Simulation summary

orthorhombic Ca2YS3 (Immm, orthorhombic) by r2SCAN -> elastic constant (C44) 38.5 GPa, elastic constant (C55) 75.3 GPa, elastic constant (C66) 38.5 GPa
triclinic C14H8AgN3O3 (P-1, triclinic) by r²SCAN+rVV10 -> elastic constant (C44) 4.7 GPa, elastic constant (C55) 4.7 GPa, elastic constant (C66) 9.3 GPa, elastic constant (C14) -0.5 GPa, elastic constant (C15) 1.1 GPa, elastic constant (C16) -8.0 GPa
monoclinic Y2PtGa (P21/m, monoclinic) by r2SCAN -> elastic constant (C11) 130 GPa, elastic constant (C12) 72.4 GPa, elastic constant (C13) 63.9 GPa, elastic constant (C22) 125 GPa, elastic constant (C23) 86.8 GPa, elastic constant (C33) 89.5 GPa
monoclinic La4Pt2Ag5 (P2/m, monoclinic) by r2SCAN -> elastic constant (C46) 2.1 GPa
triclinic C11H10N2O5 (P-1, triclinic) by r²SCAN+rVV10 -> elastic constant (C24) -0.4 GPa, elastic constant (C25) 0.8 GPa, elastic constant (C26) -1.9 GPa, elastic constant (C34) 4.3 GPa, elastic constant (C35) 2.5 GPa, elastic constant (C36) 1.3 GPa
monoclinic IrSbS4 (C2/m, monoclinic) by r²SCAN+rVV10 -> elastic constant (C44) 63.8 GPa, elastic constant (C55) 38.8 GPa, elastic constant (C66) 22.1 GPa, elastic constant (C15) -21.8 GPa, elastic constant (C25) -7.2 GPa, elastic constant (C35) -49.7 GPa
monoclinic Mo2(PO4)(P2O7) (C2, monoclinic) by r²SCAN+U -> elastic constant (C11) 102 GPa, elastic constant (C12) 56.6 GPa, elastic constant (C13) 48.8 GPa, elastic constant (C22) 160 GPa, elastic constant (C23) 79.3 GPa, elastic constant (C33) 116 GPa
hexagonal Ca3Pd2In3Ge (P-62m, hexagonal) by r2SCAN -> elastic constant (C11) 105 GPa, elastic constant (C12) 46.2 GPa, elastic constant (C13) 40.4 GPa, elastic constant (C33) 84.1 GPa, elastic constant (C44) 34.3 GPa
monoclinic Sc4Rh2In5 (P2/m, monoclinic) by r2SCAN -> elastic constant (C11) 143 GPa, elastic constant (C12) 49.6 GPa, elastic constant (C13) 54.8 GPa, elastic constant (C22) 110 GPa, elastic constant (C23) 57.5 GPa, elastic constant (C33) 144 GPa
rhombohedral Ni2Fe3Sn(PO4)6 (R3, rhombohedral) by r²SCAN+U -> elastic constant (C11) 227 GPa, elastic constant (C12) 112 GPa, elastic constant (C13) 79.8 GPa, elastic constant (C33) 187 GPa, elastic constant (C44) 45.1 GPa, elastic constant (C14) 2.0 GPa
orthorhombic Ti3Mn2Si3 (Cmcm, orthorhombic) by r2SCAN -> elastic constant (C11) 166 GPa, elastic constant (C12) 89.8 GPa, elastic constant (C13) 88.2 GPa, elastic constant (C22) 206 GPa, elastic constant (C23) 80.4 GPa, elastic constant (C33) 260 GPa
monoclinic Ga2TiO5 (P21, monoclinic) by r2SCAN -> elastic constant (C11) 311 GPa, elastic constant (C12) 112 GPa, elastic constant (C13) 180 GPa, elastic constant (C22) 291 GPa, elastic constant (C23) 156 GPa, elastic constant (C33) 306 GPa